compound & space group & system & functional & remark & result \\
\hline
CoSi2 & Fm-3m & fluorite-type structure, under a constant hydrostatic tension of 2 GPa, in shear on (001) along [110], other stresses relaxed, stress and strain counted from the hydrostatic state & r2SCAN & the structure may change to another form before the highest stress; past the first instability in r2SCAN & stiffness of the softest long-wavelength acoustic wave (at 14.9% shear strain) -10.9 GPa; stiffness of the softest long-wavelength acoustic wave (at 21% shear strain) -6.5 GPa; stiffness of the softest long-wavelength acoustic wave (at 35% shear strain) -37.5 GPa \\
cubic CuI & F-43m, No. 216 & under uniaxial tension along [110], all other stress components relaxed & r2SCAN & - & stiffness of the softest long-wavelength acoustic wave (at 10% tensile strain) 6.8 GPa; stiffness of the softest long-wavelength acoustic wave (at 15% tensile strain) 3.8 GPa \\
cubic Al$_3$Sc & Pm-3m, No. 221 & L12-ordered, fully relaxed [210] tensile test & r2SCAN & - & stiffness of the softest long-wavelength acoustic wave (at 15% tensile strain) 9.2 GPa \\
cubic NbC & Fm-3m, No. 225 & pure shear stress on the (110) plane in the [1-10] direction & r2SCAN & - & stiffness of the softest long-wavelength acoustic wave (at 7% shear strain) 153.4 GPa \\